Calculations on C12H44Cl6N6O4 (P-1) with r2SCAN+rVV10 yield a volume of 8.8 Å³ per atom.
Calculations on La₂IBr₅ (Pm) with r2SCAN+rVV10 yield a volume of 32.3 Å³ per atom.
With DFT-r2SCAN, we obtain for BaLaInO₄ (Pca2₁) a volume of 16.4 Å³ per atom.
With r2SCAN+U, we obtain for SrMnNpO5 (P-1) a volume of 15.2 Å³ per atom.